When B2 AuZn (Pm-3m) (-1% biaxial strain in the (001) plane) is calculated with AM05, the density of states within about 0.2 eV of the Fermi level is 0.230 states/eV per atom, the mean Fermi velocity is 14.88 10⁵ m/s and the mean in-plane stress, positive in tension is -0.425 GPa.
We ran vdW-DF on VMoZn6 (P4/mmm) (+2.4% biaxial strain in the (100) plane) and found that its density of states within about 0.2 eV of the Fermi level is 0.375 states/eV per atom, its energy relative to the unstrained cell is 10.13 meV/atom and its mean in-plane stress, positive in tension is 4.303 GPa.
We ran r2SCAN+rVV10 on ZrTiSi2 (Pmm2, orthorhombic) and found that its density of states within about 0.2 eV of the Fermi level is 0.471 states/eV per atom and its mean Fermi velocity is 4.558 10⁵ m/s.
We ran DFT (PBEsol) on CaSn (Cmcm) and found that its density of states within about 0.2 eV of the Fermi level is 0.506 states/eV per atom.
When SrCu2Ge2 (I4/mmm, tetragonal) is calculated with DFT (PBEsol), the density of states within about 0.2 eV of the Fermi level is 0.312 states/eV per atom, the Drude plasma energy (mean over directions) is 5.859 eV, the Drude plasma energy (in the basal plane) is 5.333 eV, the Drude plasma energy (along c) is 6.789 eV, the resistivity times mean free path, ρλ (mean over directions) is 12.65 10⁻¹⁶ Ω m² and the resistivity times mean free path, ρλ (in the basal plane) is 14.49 10⁻¹⁶ Ω m².
We ran PBEsol+SOC on NiAs-type PtBi (P63/mmc) and found that its density of states within about 0.2 eV of the Fermi level is 0.482 states/eV per atom and its mean Fermi velocity is 8.114 10⁵ m/s.
When Ba2SbNbO6 (P4/mmm, tetragonal) is calculated with SCAN (remark: doubtful), the density of states within about 0.2 eV of the Fermi level is 0.142 states/eV per atom.
We ran DFT (PBE) on fluorite-type lutetium dihydride (under biaxial strain of +0.5% in the (111) plane) and found that its density of states within about 0.2 eV of the Fermi level is 0.193 states/eV per atom, its mean Fermi velocity is 7.194 10⁵ m/s, its energy relative to the unstrained cell is 0.384 meV/atom and its mean in-plane stress, positive in tension is 1.101 GPa.